Within PBE+D3(BJ), SnReS4 [P-6m2] (-3% uniaxial strain along [1-100]) is found to have a mean transverse strain ε_trans of 0.948 %.
hexagonal YCl3 (yttrium(III) chloride) [No. 176] (uniaxially strained by -0.8% along [0001]) was studied in r2SCAN meta-GGA, where its mean transverse strain ε_trans equals 0.605 %.
Within DFT (PBEsol), w-boron nitride (uniaxially strained by +1.5% along [0001]) is found to have a mean transverse strain ε_trans of -0.081 %.
ilmenite-type CoMnO3 (uniaxially strained by -1.5% along [0001]) was studied in DFT (PBEsol), where its mean transverse strain ε_trans equals 0.484 %.
Within r2SCAN meta-GGA, trigonal C3Ge2Pb [No. 156] (uniaxially strained by -0.75% along [0001]) is found to have a mean transverse strain ε_trans of 0.118 %.
Within DFT (PBEsol), high quartz (silicon dioxide) (uniaxially strained by -4.5% along [1-100]) is found to have a mean transverse strain ε_trans of 1.443 %.
trigonal AgInNi [No. 156] (uniaxially strained by -2% along [1-100]) was studied in DFT (PBEsol), where its mean transverse strain ε_trans equals 0.925 %.
Within DFT-LDA, Ga4N3As [P3m1] (-1.5% uniaxial strain along [1-100]) is found to have a mean transverse strain ε_trans of 0.345 %.
trigonal CdMgS2 [No. 156] (uniaxially strained by +1% along [1-100]) was studied in DFT (PBE), where its mean transverse strain ε_trans equals -0.344 %.
Within DFT (PBEsol), trigonal C2GePb3 [No. 156] (uniaxially strained by +3% along [0001]) is found to have a mean transverse strain ε_trans of -1.062 %.
NASICON-type CaO24P6Ti4 (uniaxially strained by +1.5% along [0001]) was studied in DFT (PBEsol), where its mean transverse strain ε_trans equals -0.711 %.
hexagonal SbSe4V [No. 187] (uniaxially strained by -0.5% along [11-20]) was studied in PBE+D3(BJ), where its mean transverse strain ε_trans equals 0.135 %.
tetragonal Bi2O2Se (bismuth oxyselenide) [No. 139] (uniaxially strained by -1.5% along [001]) was studied in DFT (PBE), where its mean transverse strain ε_trans equals 0.278 %.
Pd3AuCu4 [Pmm2] (-2% uniaxial strain along [001]) was studied in DFT (PBEsol) (remark: doubtful), where its mean transverse strain ε_trans equals 0.714 %.
Within DFT (PBE), rhombohedral GaIn2O6Sc [No. 146] (uniaxially strained by -1.6% along [11-20]) is found to have a mean transverse strain ε_trans of 0.559 %.
Within DFT (PBE), Fe2Co2PtNi3 [P4mm] (-1% uniaxial strain along [001]) is found to have a mean transverse strain ε_trans of 0.374 %.
Within DFT (PBEsol), hexagonal FeB2 (iron diboride) [No. 191] (uniaxially strained by -2.4% along [0001]) is found to have a mean transverse strain ε_trans of 0.733 %.
Within PBE+D3(BJ), trigonal NbS7SeW3 [No. 156] (uniaxially strained by +2% along [1-100]) is found to have a mean transverse strain ε_trans of -0.331 %.
trigonal CoNiSi6Ti [No. 156] (uniaxially strained by +1% along [1-100]) was studied in DFT (PBEsol), where its mean transverse strain ε_trans equals -0.340 %.
hexagonal close-packed zirconium (uniaxially strained by -0.5% along [0001]) was studied in DFT (PBE), where its mean transverse strain ε_trans equals 0.166 %.
K6ZnS4 [P63mc] (+1.5% uniaxial strain along [11-20]) was studied in DFT (PBEsol), where its mean transverse strain ε_trans equals -0.455 %.
Within DFT-LDA, trigonal O9Sr3Ti2Zr [No. 164] (uniaxially strained by +1.5% along [0001]) is found to have a mean transverse strain ε_trans of -0.413 %.
anti-Ruddlesden–Popper Ca4As2O [I4/mmm] (+1% uniaxial strain along [001]) was studied in DFT (PBEsol), where its mean transverse strain ε_trans equals -0.184 %.
monoclinic PdPtS2Se2 [No. 4] (uniaxially strained by +3% along [100]) was studied in rev-vdW-DF2, where its mean transverse strain ε_trans equals -1.403 %.
trigonal Ga4Se3Te [No. 156] (uniaxially strained by +0.75% along [11-20]) was studied in rVV10, where its mean transverse strain ε_trans equals -0.202 %.
trigonal CoNiRuSi6 [No. 156] (uniaxially strained by -2.25% along [0001]) was studied in DFT (PBE), where its mean transverse strain ε_trans equals 0.764 %.
Within DFT (PBE), Ba4OBr6 [P63mc] (-1.5% uniaxial strain along [0001]) is found to have a mean transverse strain ε_trans of 0.420 %.
NiAs-type manganese(II) telluride (uniaxially strained by -0.5% along [1-100]) was studied in DFT (PBE), where its mean transverse strain ε_trans equals 0.137 %.
trigonal Al8As3P2Sb3 [No. 156] (uniaxially strained by +1.2% along [0001]) was studied in r2SCAN meta-GGA, where its mean transverse strain ε_trans equals -0.224 %.
Within DFT (PBE), tetragonal Co4Fe5Ni3Pt2 [No. 99] (uniaxially strained by +3% along [001]) is found to have a mean transverse strain ε_trans of -1.267 %.
trigonal Co2Cu2Ni [No. 156] (uniaxially strained by -0.75% along [0001]) was studied in DFT (PBEsol), where its mean transverse strain ε_trans equals 0.175 %.
Within DFT (PBE), tetragonal N3Nb2Ti [No. 139] (uniaxially strained by -1% along [110]) is found to have a mean transverse strain ε_trans of 0.158 %.